First-principles data

When Zn4Be3Si3O13 in P-43n is calculated with r²SCAN, at 300 K with vibrations, the r2SCAN volume at 300 K including vibrational effects is 10.92 Å^3/atom.
When full-Heusler Ru2TiAl is calculated with r²SCAN, the bulk modulus B0 is 227 GPa.
We ran r²SCAN on LiSc2F7 in No. 119 and found that its bulk modulus B0 is 57 GPa.
We ran HSE on K6GeO4(SO4) in No. 4 and found that its computed Eg is 4.67 eV.
When NaSrHgBi in No. 129 is calculated with perturbation theory (r²SCAN), the high-frequency dielectric constant used as input to AMSET is 22.6.
When V2O5 in No. 85 is calculated with r²SCAN+rVV10, the rigidity modulus is 39 GPa and the Young's modulus of elasticity is 87 GPa.
When GaGe3Si4 in No. 25 is calculated with r²SCAN, the ΔEf is 0.05 eV per atom.
When Li4Au2InSn in No. 115 is calculated with r²SCAN, the magnetic moment is 0.00 Bohr magnetons per atom.